DFT results

ordered W0.5Mo0.5SeTe, freestanding sheet by r²SCAN (remark: doubtful) -> electron affinity χ 4.25 eV
(11-20)-oriented SrZn2AsSb surface (space group P3m1, no. 156), 8.7 Å film by PBEsol -> electron affinity χ 3.14 eV
(110)-oriented chalcopyrite silver gallium sulfide surface, 4.0 Å film by PBE -> electron affinity χ 3.79 eV
TaReS4 (space group Pm, no. 6), freestanding sheet, 3 layers by r²SCAN+rVV10 (remark: doubtful) -> electron affinity χ 4.65 eV
BiSbSTe2 (space group R3m, no. 160), freestanding sheet, 1 layer by r²SCAN+D3(BJ) (remark: doubtful) -> electron affinity χ 3.96 eV
tungsten ditelluride (space group R3m, no. 160), freestanding sheet, 2 layers by PBE (remark: doubtful) -> electron affinity χ 3.73 eV
GeSi3H, freestanding sheet, with Br for the outermost H by PBE -> electron affinity χ 4.77 eV
ordered Cd0.75Hg0.25Cl1.25Br0.75 (space group Cm, no. 8), freestanding sheet, 2 layers by PBEsol+D3(BJ) (remark: doubtful) -> electron affinity χ 4.85 eV
CuPt-ordered Ga2PAs (space group R3m), (11-20) surface, 5.9 Å film by PBEsol -> electron affinity χ 4.98 eV
(010)-oriented In2AlP2As surface (space group Imm2, no. 44), 12.4 Å film by HSE06 -> electron affinity χ 3.68 eV
(100)-oriented hafnium germanate surface (space group I-4m2, no. 119), 5.7 Å film by PBE -> electron affinity χ 3.72 eV
(110)-oriented chalcopyrite copper gallium sulfide surface (space group I-42d, no. 122), 9.4 Å film by PBEsol -> electron affinity χ 4.08 eV